Computed values

Formula, System, Functional, Remark, Result
an O vacancy near the interface of amorphous SiO2 on amorphous InGaZnO4, "5.5 Å into the amorphous SiO2 from interface 1, total charge 0, reaction: Si-Si + H2 → Si-H + H-Si", RPBE, one path at one site in one model; may include a change elsewhere in the stack; not checked against measurements, energy of the initial state relative to the neutral site alone and H2 in the gas 0.14 eV; energy of the transition state relative to the neutral site alone and H2 in the gas 2.56 eV; energy of the final state relative to the neutral site alone and H2 in the gas 0.35 eV
oxygen vacancy near the Al2O3/GaN(0001) interface, "2.7 Å into the amorphous Al2O3 from interface 1, the Ga face, (0001), of GaN against Al2O3, total charge 0, reaction: the O vacancy + H2 → 2 H on its cations", HISS, one path at one site in one model; the reactants have a lower arrangement; not checked against measurements, energy of the initial state relative to the neutral site alone and H2 in the gas 0.57 eV